First-principles data

## kesterite CZGeS in I$\bar{4}$, no. 82
PBEsol results
V/N: 18.2 Å³/atom